Simulation summary

With PBEsol, we obtain for the band of the O-H stretch of OH bonded to Si (one mode per cell) at the reacting site after the step O-MoOCl3* + H2S → O-MoOCl2(SH)* + HCl (earlier: MoOCl4 binds at O-H and loses Cl as HCl) on hydroxylated α-cristobalite SiO2(101) (single silanols, 4.9 OH/nm²) (supercell cross-section 1.6 nm²) (remark: not checked against measurements; the product may have lower forms) an absolute IR intensity A per cell (E-field perpendicular to the surface) of 31 km/mol.
Calculations on the band of the antisymmetric Hf-O stretch of O bonded to four Hf (one mode per cell) at the reacting site before the step (O)2HfCl2* + H2O → (O)2HfCl(OH)* + HCl (earlier: HfCl4 binds at O-H and loses Cl as HCl, then the grafted group loses Cl as HCl to another O-H) on hydroxylated m-HfO2(-111) (2.3 terminal OH and 2.3 μ-OH per nm²) (supercell cross-section 1.3 nm²) with PBEsol (remark: not checked against measurements; less sure, as it couples to atoms that were held; rough, from few k-points) yield an in-plane IR intensity per cell (x + y) of 340 km/mol.
With rev-vdW-DF2, we obtain for the band of the antisymmetric deformation of SiH3 bonded to Ge (mixed with the antisymmetric deformation of SiH3 bonded to Si; 2 modes per cell) at the reacting site after the step Si2H6(g) → SiH3* + SiH3* (at two bonded surface atoms (bare Si and bare Ge)) on otherwise H-saturated Si(110) surface (supercell cross-section 1.3 nm²) (remark: not checked against measurements; the product may have lower forms) an absolute IR intensity A per cell (E-field perpendicular to the surface) of 4.0 km/mol.
Calculations on the band of the Si-H stretch of SiH2 bonded to two O (2 modes per cell) at the reacting site after the step O-SiH2(NHtBu)* + H2O → O-SiH2(OH)* + tBuNH2 (earlier: SiH2(NHtBu)2 binds at O-H and loses NHtBu as tBuNH2) on a-InGaZnO4 (6.9 OH/nm²) (supercell cross-section 1.2 nm²) with rev-vdW-DF2 (remark: not checked against measurements; one small patch, and a learned potential made the glass; the product may have lower forms) yield an absolute IR intensity A per cell (E-field perpendicular to the surface) of 20 km/mol.